Calculated properties

Fe6ZrSi3Ge3 in P3m1, #156
functional: MACE-MPA-0 (machine-learned potential)
remark: not the ground state
formation energy: -0.35 eV atom⁻¹

TaSiAs in P4/nmm, #129
functional: PBEsol
formation energy: -0.59 eV atom⁻¹

Pd3Ag2CuSn2 in Pmm2
functional: r2SCAN
formation energy: -0.22 eV atom⁻¹

GdFeO3-type monostrontium ruthenate
functional: MACE-MPA-0 (machine-learned potential)
formation energy: -1.93 eV atom⁻¹

K2NiF4-type VSr2O4
functional: AM05
remark: doubtful: it includes the strain energy of another functional's geometry
formation energy: -2.93 eV atom⁻¹

MoTiPdSe6 in Cm, #8, free-standing 2D crystal, 1L nanosheet
functional: PBE+D3(BJ)
formation energy: -0.48 eV atom⁻¹

Sn3ZrS8 in P2/m, #10
functional: PET-OMat-S+D3(BJ) (machine-learned potential)
formation energy: -0.80 eV atom⁻¹

NiCu in C2/m
functional: AM05
remark: doubtful: it includes the strain energy of another functional's geometry
formation energy: 0.05 eV atom⁻¹

PdTiSi2 in P21/m, #11
functional: PBE
formation energy: -0.50 eV atom⁻¹

ordered Sn0.5Si0.5SSe in Pm, #6, free-standing 2D crystal, 1L nanosheet
functional: optB88-vdW
remark: doubtful: it includes the strain energy of another functional's geometry
formation energy: -0.33 eV atom⁻¹

ordered NiGe0.5Si0.5 in P21/m, #11
functional: WC
remark: doubtful: it includes the strain energy of another functional's geometry
formation energy: -0.42 eV atom⁻¹

Ir3Te2Se4 in Cm, #8
functional: PET-MAD-S 1.6 (machine-learned potential)
formation energy: -0.38 eV atom⁻¹

ordered Ba0.5Sr1.5S3 in Imm2, #44
functional: PBEsol
formation energy: -1.66 eV atom⁻¹

ordered In0.5Ga0.5Se in Pmn21, #31
functional: LDA
remark: doubtful: it includes the strain energy of another functional's geometry
formation energy: -0.47 eV atom⁻¹

NbTiHfN3 in I4mm, #107
functional: PBEsol
formation energy: -1.71 eV atom⁻¹

Co3Ge2SeS in R3m, #160
functional: PBEsol
formation energy: -0.25 eV atom⁻¹

3R-MoSe2 in R3m
functional: PBE+D3(BJ)
formation energy: -0.68 eV atom⁻¹
experimental value: MoSe2 (P63/mmc): formation enthalpy = -234.4 kJ/mol (298 K, fluorine combustion calorimetry)

Cu3InO2 in R-3m, #166
functional: PBE
remark: doubtful
formation energy: -0.46 eV atom⁻¹

AuLi2F5 in Cmcm, #63
functional: PET-MAD-S 1.6 (machine-learned potential)
formation energy: -2.13 eV atom⁻¹

TaHf3Se8 in C2/m, #12, free-standing 2D crystal, 1L nanosheet
functional: LDA
remark: doubtful: it includes the strain energy of another functional's geometry
formation energy: -1.13 eV atom⁻¹

GeTiO4 in Pmmm
functional: r2SCAN
formation energy: -2.55 eV atom⁻¹

Co2LaGe in R-3m, #166
functional: r2SCAN
formation energy: -0.25 eV atom⁻¹

ZnI2O6 in P3, #143, free-standing 2D crystal, 1L nanosheet
functional: PBE+D3
remark: doubtful: it includes the strain energy of another functional's geometry
formation energy: -0.20 eV atom⁻¹

orthorhombic zinc silicon nitride in Pna21, #33
functional: r2SCAN
remark: doubtful: it includes the strain energy of another functional's geometry
formation energy: -0.96 eV atom⁻¹

rock salt titanium(III) nitride
functional: PBE
remark: doubtful: it includes the strain energy of another functional's geometry
formation energy: -1.75 eV atom⁻¹
experimental value: formation enthalpy = -80 kcal/mol (298 K)

AlNiPtAs in Pmn21, #31
functional: LDA
remark: doubtful: it includes the strain energy of another functional's geometry
formation energy: -0.49 eV atom⁻¹

ordered BaSe0.75S1.25 in P1, #1
functional: MACE-MPA-0+D3(BJ) (machine-learned potential)
formation energy: -1.49 eV atom⁻¹

BiSbSeTe2 in R3m, #160, free-standing 2D crystal, 1L nanosheet
functional: PET-MAD-S 1.6 (machine-learned potential)
remark: doubtful: it includes the strain energy of another functional's geometry
formation energy: -0.26 eV atom⁻¹

AlAgCo in I4mm, #107
functional: MACE-MPA-0 (machine-learned potential)
formation energy: -0.08 eV atom⁻¹

Al3GaAs3Sb in Pm
functional: LDA
remark: doubtful: it includes the strain energy of another functional's geometry
formation energy: -0.36 eV atom⁻¹

SrSbSe2F in P4/nmm
functional: r2SCAN+D3(BJ)
formation energy: -1.92 eV atom⁻¹

AlB3N4 in P-43m, #215
functional: PET-OMAD-S (machine-learned potential)
formation energy: -1.11 eV atom⁻¹